Formula & Space group & Case & Method & Remark & Result \\
\hline
surface reaction HF(ads) → F(ads) + H(ads) on Ru(0001) & - & - & RPBE//rev-vdW-DF2 & not checked against measurements & Δ$_{r}$E for separately adsorbed species -0.57 eV \\
ligand exchange between NbI$_{5}$ and SiH$_{3}$N(CH$_{3}$)$_{2}$ to give Nb(N(CH$_{3}$)$_{2}$)I4 and SiH$_{3}$I in the gas phase & - & - & ωB97M-V//ωB97X-D3(BJ) & not checked against measurements & enthalpy of the singlet transition state relative to the separated reactants at 298 K 41.0 kJ/mol \\
Zn–Ir pair (neutral atoms, isolated) & - & zero of energy at infinitely separated atoms, lowest electronic state obtained & scalar-relativistic PBE0 & not checked against measurements & pair potential V(r) at r = 0.8 Å 454.3 eV; pair potential V(r) at r = 0.9 Å 272.8 eV \\
fluorinated monoclinic HfO2(-111), with 18.3 F per nm² & - & surface F atom (bonded to Hf; 0.5 Å below the adsorbate-free surface's top heavy atom) beside intact adsorbed hexafluoroacetylacetone (enol), coverage 0.76 per nm² & r2SCAN+rVV10 & the surface is metastable, as it has a lower form; a bond of the surface opens & bond length d(F-Hf) 1.92 Å \\
a-TiO$_{2}$ slab with 4.1 surface OH per nm² & - & reaction O-[C3H9Si]* + Ti(NMe2)4 → O-Ti(NMe2)3* + [C3H9Si]NMe2 (Ti(NMe2)4 = tetrakis(dimethylamido)titanium) at a full inhibitor layer of (dimethylamino)trimethylsilane (bound by SiMe3(NMe2) + H* → SiC3H9* + C2H7N; 3.4 per nm²), cell footprint 1.46 nm², gas pressure set to 10 Pa & transition-state theory on r2SCAN+rVV10 & not checked against measurements; an unconfirmed saddle; one patch of a glass that a learned potential made; with estimated vibrations & Arrhenius activation energy of the reaction from the adsorbed state at 250 °C 2.24 eV; log10 of the frequency factor for reaction of the adsorbed molecule in s⁻¹ at 250 °C 7.6; log10(k/s⁻¹) from the adsorbed state at 250 °C -14.0; log10(k$_{rev}$/s⁻¹) at 250 °C 0.8; log10 γ (γ = reaction probability per collision) at 250 °C -27.8 \\
monoclinic (P21/c) ZrO2 with Tm on 18.8% of the cation sites and compensating vacancies on 4.69% of the O sites & - & stress-free, one quasi-random Zr26Tm6O61 cell & HSE06 hybrid DFT & not checked against measurements; the monoclinic phase is strongly distorted; 4f levels left out & theoretical band gap (counting any defect levels) 5.28 eV \\
pristine Co(0001) & - & pentakis(dimethylamido)tantalum adsorbed, slab cell with a surface area of 0.84 nm² & r2SCAN+rVV10 & crowded by its periodic images & energy change on adsorption of the intact molecule (negative if bound) -1.41 eV \\
beta-Ga2O3 & C2/m & Nb on Ga's site, in its lowest form at each charge & HSE06 hybrid DFT & the supercell may bias an open shell's anisotropy; not checked against measurements & sensitivity of the defect formation energy to biaxial tensile strain in the (001) plane, charge state +1, electron chemical potential at the VBM -111 meV/%; rate of change of formation energy with axial tensile strain, stress applied along [100] only, charge +1, electron chemical potential at the valence band maximum -3 meV/% \\
complex of one CO$_{2}$ molecule with a free-standing hexagonal BN monolayer whose pore (one missing six-atom ring) is lined by 6 H atoms, one per rim atom & - & - & RPBE-D3(0) on r2SCAN+rVV10 geometries & r2SCAN+rVV10 missed its lab check on the few such cases measured; bonds of the sheet break open; the molecule pulls one of the sheet's atoms from its place; one such state, which may not be the lowest & energy relative to the free gas (chemisorbed) -0.45 eV \\
gaseous PMe2(NHMe)⁺ & - & doublet, cation of: dimethyl(methylamino)phosphine & ωB97X-D3(BJ) & - & zero-point vibrational energy 3.579 eV \\
an adatom of W on free-standing monolayer 2H-MoS2 & - & - & r2SCAN+rVV10 & the same atoms are lower as another defect; not checked against measurements & binding energy of the free neutral atom to the sheet (positive if bound) 2.44 eV \\
solution-phase reaction HF + SiH$_{2}$(OH)(SiH$_{2}$OH) → SiH$_{2}$F(OH) + SiH$_{3}$(OH) (solvent: water) & - & in pure water, 1 M undissociated molecules, continuum solvation only & DLPNO-CCSD(T)/CBS//B3LYP-D4 plus ωB97M-V/SMD solvation & checked against only a few measurements; the continuum hydrates HF too weakly & Gibbs free energy of reaction at 25 °C -158.5 kJ/mol \\
amorphous Ga-Zn oxide (Ga:Zn = 1:5) & - & O atom (bonded to 1 Ga and 3 Zn; 2.82 Å from the defect) at an O vacancy (charge 0; the missing O was bonded to 4 Zn; nearest metals Zn at 1.5 Å, Zn at 1.6 Å, Zn at 2.3 Å, Zn at 2.4 Å and Zn at 3.6 Å) & HSE06 on r2SCAN geometries & such values missed their lab check; a learned potential made the glass & ¹⁷O NMR quadrupolar coupling parameter C_Q -3.35 MHz \\
α-aluminum fluoride & R$\bar{3}$c, No. 167 & Zr-on-Al substitution ($\mathrm{Zr_{Al}}$) & DD-RSH-CAM & this method missed its lab check & maximum stable charge state, q$_{max}$ 1 e; lowest charge state that is stable -3 e \\
a 2-atom Ir cluster on bare hexagonal La2O3(0001) & - & lowest form found, including any reaction with the surface & HSE06+D3(BJ)//r2SCAN+rVV10 & the same calculation in r2SCAN+rVV10 missed its lab check; may include a change of the surface itself; it reacts with the surface, and a lower structure may well be missing & −E$_{form}$ per atom of the adsorbed cluster, relative to isolated adatoms (positive = stable) 0.96 eV; mean adsorption energy per atom relative to free atoms (positive = exothermic) 3.84 eV \\
the reaction Ti(N(CH3)2)2Cl2* + Al(CH3)2* → Ti(N(CH3)2)2Cl* + Al(CH3)2Cl* on Al-terminated Al3Ti(110) & - & - & optB88-vdW//rev-vdW-DF2 & the same calculation in rev-vdW-DF2 missed its lab check; further bonds break past the saddle & energy barrier measured from the isolated adsorbed reactants 0.62 eV \\
amorphous Si3N4 with 4.3 NH2 and 4.3 NH per nm² & - & reaction Hacac → acac* + H* (by O-H scission, opening one of the surface's Si-N bonds; Hacac = acetylacetone (enol)), 1.16 nm² cell & HSE06-D3(BJ)//r2SCAN+rVV10 & not checked against measurements; its edge-sharing tetrahedra may be unusually reactive; one patch of a glass that a learned potential made; the slab has a lower form & reaction energy from the separated reactants to the adsorbed products -0.65 eV \\
the aqueous cleavage of the Si-O bond of Si(OH)3-OH by HF with H3O⁺ & - & 3 further explicit waters, etchant at 1 mol/L, its parts already together, an alternative to the lowest path found, associative path & ωB97M-V/SMD//B3LYP-D4 & this method missed its lab check & Gibbs free energy of activation ΔG‡ at 25 °C for the greatest climb from the reactants or any previously reached minimum 62.6 kJ/mol \\
YRh3Si2 & P6/mmm & r2SCAN structure & DFT (PBEsol) & - & product of bulk resistivity and electron mean free path for current along a, with constant mean free path 38.8 ×10⁻¹⁶ Ω m²; ρ₀λ product along c (constant mean free path approximation) 8.04 ×10⁻¹⁶ Ω m²; ρλ product (constant mean free path, from the direction-averaged conductivity) 17.1 ×10⁻¹⁶ Ω m² \\
Br/Cu(110) with 8.4 Br atoms nm⁻² adsorbed on the originally clean surface & - & A = 0.72 nm² per surface cell & r2SCAN+rVV10 & from a provisional projection & mean Br-Cu ICOHP for added Br bonded to 2 Cu -1.34 eV; average Br–Cu ICOBI of added Br atoms coordinated to 2 Cu 0.20 \\
amorphous In-Zn oxide (In:Zn = 1:3) & - & Zn atom (bonded to 4 O; to 3 O without the defect; 2.35 Å from the defect) at an O vacancy (charge 0; the missing O was bonded to 2 In and 2 Zn; nearest metals In at 1.7 Å, Zn at 2.3 Å, In at 2.5 Å, Zn at 2.6 Å and Zn at 3.1 Å) & r2SCAN meta-GGA & such values missed their lab check; a learned potential made the glass; it may ionize in a larger cell; includes a lasting rearrangement of the glass; the sign means little, as η is near 1 & zinc-67 quadrupolar coupling C_Q 20.1 MHz; η$_{Q}$ 0.91 \\
AlN(0001), with NH2 on three in four of the top Al atoms and NH3 on the rest & - & (cyclopentadienyl)trimethoxohafnium adsorbed, 1.00 nm² cell & transition-state theory on ωB97M-V//r2SCAN+rVV10 & not checked against measurements; the polar slab has an unscreened field & 150 °C rate constant for desorption as the intact molecule, as log10(k/s⁻¹) 11.3 \\
In-Ga-Zn oxide (amorphous, 2:1:2 metal atomic ratio) & - & O atom (bonded to 1 In and 3 Zn; 3.57 Å from the defect) at interstitial H (charge -1; as H on metal; nearest metals Zn at 1.8 Å, In at 1.8 Å, Zn at 3.0 Å, Ga at 3.0 Å and In at 3.0 Å) & r2SCAN meta-GGA & not checked against measurements; a learned potential made the glass; usually not the lowest form at this charge; includes a lasting rearrangement of the glass; without the cell's charged background, about 0.2 eV higher per unit of positive charge; with the core hole its sign may differ & initial-state contribution to the O 1s binding energy shift from the average over O atoms in the defect-free film -0.04 eV; initial-state O 1s core-level binding energy shift relative to the same atom in the defect-free structure 0.07 eV \\
CH$_{3}$CHCHC* dissociation to CH$_{2}$CHCHC* + H* on the RhAl(110) surface exposing both Al and Rh & - & - & rev-vdW-DF2 & this method missed its lab check; the barrier may be far too high, as the path may not begin at the reactant's lowest pose & E$_{a}$ from the adsorbed reactant 0.84 eV \\